Simulation summary

BH adsorbed on Ru(10-11)
functional: rev-vdW-DF2
shortest bond from adsorbate B to surface Ru: 2.18 Å
B-H bond length within the adsorbate: 1.22 Å